{"formula": "(V_O + H) near the interface of amorphous SiO₂ with overlying monoclinic HfO₂(001)", "case": "0.8 Å into the monoclinic HfO2 from interface 2", "xc": "HISS", "remark": "one site in one model; the defect moves or rebonds away from this site; the passivant doesn't stay bonded at the defect; includes a wider rearrangement of the stack; its depth differs with its charge; not checked against measurements", "passivation reaction energy (negative if exothermic) exchanging atoms with H2 molecules (Fermi level at mid-gap of monoclinic HfO2) [eV]": -0.38}
{"formula": "P on Si's site with added H near the interface of nitrided SiO2 on the polar faces of 4H-SiC", "case": "0.7 Å into the 4H-SiC from interface 1, the Si face, (0001), of 4H-SiC against nitrided SiO2", "xc": "DFT-r2SCAN", "remark": "one site in one model; not checked against measurements", "energy change on passivation with the atomic chemical potential set by H₂ molecules and the Fermi level at the center of the 4H-SiC bandgap (negative if energy is released) [eV]": -0.70}
{"formula": "carbon on the oxygen site with added hydrogen near the interface of a-SiO₂ on a-InGaZnO₄", "case": "6.4 Å into the amorphous InGaZnO4 from interface 2", "xc": "DFT-HSE06", "remark": "one site in one model; includes a wider rearrangement of the stack; an unsure charge correction; its depth differs with its charge; not checked against measurements", "defect passivation energy, H₂ molecule reference, mid-gap Fermi level of amorphous InGaZnO₄ (negative = energy released) [eV]": -1.88}
{"formula": "HfO2/SiO2 on Si(110)", "case": "Si dangling bond (backed by three Si, a centre of the Pb family) with added H near the interface, 0.6 Å into the Si from interface 4, the lower (110) face of Si against SiO2", "xc": "DFT-HSE06", "remark": "one site in one model; a lower structure may be missing; this method missed its lab check", "passivation energy E_pass vs. molecular H₂ (EF = Ev + Eg/2 of Si, exothermic if negative) [eV]": -1.17}